{"compound": "SrCu2Ge2", "space_group": "I4/mmm", "system": "geometry optimized at the r²SCAN level", "method": "r²SCAN + Boltzmann transport with a constant mean free path", "remark": "this method missed its lab check; the bands' parts of the mean Hall coefficient nearly cancel, so unequal scattering could change even its sign", "single-band carrier concentration at 295 K from the absolute value of the mean RH [×10²² cm⁻³]": 9.90, "Hall mobility per nm of mean free path at 295 K [cm²/(V s)]": 0.485}
{"compound": "clean (111) surface of rhodium", "system": "surface Rh atom (bonded to 9 Rh, and to N of the adsorbate; 0.1 Å above the adsorbate-free surface's top heavy atom; one of 3 alike) beside intact adsorbed benzotriazole, coverage 1.01 × 10¹⁴ cm⁻²", "method": "r²SCAN+rVV10", "shortest Rh-Rh bond distance [angstrom]": 2.66, "maximum Rh–Rh bond length [angstrom]": 2.75, "surface–adsorbate Rh–N bond length [angstrom]": 2.22}
{"compound": "polar orthorhombic (Pca21) ZrO2 with Mg on 3.12% of the cation sites and compensating vacancies on 1.56% of the O sites", "system": "uniform switching with polar-spacer interchange, (111) film, ε_biax = -2%, one quasirandom Zr31MgO63 cell", "method": "HSE06 on r²SCAN+rVV10 geometries", "calculated band gap (at the transition state) [eV]": 5.30}
{"compound": "gas-phase reaction CI3 → CI2 + I", "method": "ωB97M(2)//PBE0-D3(BJ)", "DH_298 (bond dissociation enthalpy) [kJ mol⁻¹]": 192.2}